Calculated properties

formula  system  functional  remark  E_f + Em (lowest formation energy, long-range migration barrier), q = +1 [eV]
H_i in low-density a-InGaZnO4 (ρ = 4.75 g/cm³)  168-atom model no. 1, EF = E_CBM, chemical potential from ½H2  r²SCAN  a learned potential made the glass; the activation energy is too high, to judge by measurements  0.31